DFT results

1. monoclinic K4SnGeSe2Te2 (space group Pm): PET-OMat-S+D3(BJ) (machine-learned potential) atomic volume 37 Å³ per atom
2. rhombohedral BaCdSe2O6 (space group R-3): DFT (PBEsol) lowest q = 0 optical phonon frequency ν_opt (minus sign if imaginary) 70.38 cm-1, mean electronic dielectric constant ε∞ 3.634, static refractive index n(0) averaged over directions 1.906, birefringence Δn (ne − no) -0.205
3. BaSrLa2Au8 (space group Immm): vdW-DF3-opt2 formation enthalpy -0.8 eV/atom
4. SeO2 (space group P212121): hybrid DFT (HSE06) computed energy band gap 4.8 eV
5. tetragonal Mg2PtRhCu4 (space group I4/mmm): PET-OMat-S (machine-learned potential) formation enthalpy -0.3 eV/atom
6. trigonal Hf2N2S (space group P-3m1), P = 8 GPa: DFT (PBEsol) atomic volume 13 Å³ per atom
7. tetragonal Na2Rb2SSe (space group P4mm): PET-OMat-S (machine-learned potential) formation enthalpy -0.8 eV/atom
8. CsNdSe2 (space group R-3m): DFT (PBEsol) formation enthalpy -1.7 eV/atom